First-principles data

Q: What does r2SCAN meta-GGA give for a Ge–N defect pair (Ge_Zr–N_O) in monoclinic zirconium dioxide (charge +1, on the O site with 3 Zr at 2.05 to 2.16 Å, atom: Zr with 6 O at 2.03 to 2.30 Å and 1 N at 2.26 Å, 2.3 Å from the defect)?
A: The net Bader charge on Zr in the ground state is 2.62 e and the Bader charge difference Δq of Zr (defective minus pristine crystal) is -0.05 e.